Calculated properties

RPBE predicts that W segregant at the Σ3 (111)[1-10] STGB in bcc Mo (1 solute atom per 0.69 nm²) (remark: only its sign in r2SCAN was checked against measurements) has a Rice-Wang change in the work of separation per solute atom (negative if embrittling) (solute at its most stable site on either fracture surface) of 0.04 eV.
DFT (LDA) gives Ca-doped antipolar orthorhombic Pbca HfO2 with 3.12% Ca on the cation sites and 1.56% charge-compensating O vacancies on the O sites (unstressed, disorder represented by a single Hf31CaO63 quasirandom cell) (remark: not checked against measurements) a shortest edge of the pseudocubic cell of 4.952 Å, a middle edge of the pseudocubic cell of 5.022 Å and a longest edge of the pseudocubic cell of 5.182 Å.